Simulation summary

| Compound | Symmetry | Method | Result | observed |
|---|---|---|---|---|
| La4SbTe7 | P-4m2 | r²SCAN+rVV10 | mean atomic volume 32 Å^3/atom | - |
| P2 Si1 Zr1 | #6 | r²SCAN | σ_abs/V for a small spherical nanoparticle in water at λ = 400–700 nm 7.5 μm²/μm³; σ_abs/V for a small spherical nanoparticle in water at λ = 700–1350 nm 2.3 μm²/μm³ | - |
| In4 La3 Sr1 | #123 | r²SCAN | average QTAIM atomic volume of Sr 20.7 Å3; average QTAIM atomic volume of La 26.9 Å3; average QTAIM atomic volume of In 37.6 Å3 | - |
| Cd1 Cs1 Gd1 Te3 | #63 | r²SCAN+rVV10 | shear modulus G 14.0 GPa; elastic modulus (E) 34.5 GPa; ν 0.23; ρ 5.83 g/cm^3; B 20.2 GPa; Ranganathan–Ostoja-Starzewski anisotropy index 1.0 | density 5.829 g/cm³ (orthorhombic, X-ray density) |
| Bi1 Cr4 Se8 | #166 | r²SCAN | DOS(EF) 0.38 per eV per atom | - |
| Cu2 Hf1 Se2 Te1 | #12 | r²SCAN shifted to the HSE06 gap | refractive index extrapolated to infinite wavelength 3.19; high-frequency dielectric constant 10.2; refractive index at 589 nm 3.58; zero-frequency electronic birefringence Δn(0) 0.412; optical anisotropy Δn (589 nm) 0.295; photon energy at which the direct absorption coefficient reaches 1 μm⁻¹ 1.11 eV | - |
| Nb5Ag | Cmmm | r²SCAN | nearest-neighbour Nb–Nb distance 2.78 Å; dNN(Nb–Ag) 2.89 Å | - |
| Br6 In1 Rb1 U1 | #163 | r²SCAN+U | absolute value of the spin moment μS at the U site (SOC included) 1.86 μB; total spin magnetic moment with spin-orbit coupling 1.90 μB per formula unit | - |
| Ca2EuCu2O4Cl2 | I4/mmm | r²SCAN+U | formation energy -2.3 eV/atom | - |
| Cu1 La4 Ni2 | #9 | r²SCAN | Cu 3d PDOS per atom integrated over occupied states 9.7; copper 3d band centre (filled states only, Fermi level at zero) -3.14 eV | - |
| Br12 Cs1 Na3 Pb4 | #204 | r²SCAN+rVV10 | Cs 5p PDOS per atom integrated over occupied states 6.0; occupied Cs 5p band center relative to the valence band maximum -7.72 eV; Pb 6s PDOS per atom integrated over occupied states 2.0; occupied Pb 6s band center relative to the valence band maximum -6.93 eV; Pb 6p PDOS per atom integrated over occupied states 1.4; Br 4p PDOS per atom integrated over occupied states 5.5 | - |
| Pd1 Pt1 Sc2 | #225 | r²SCAN | λ_dip (reflectance) 430 nm; reflectance at the dip 18 % | - |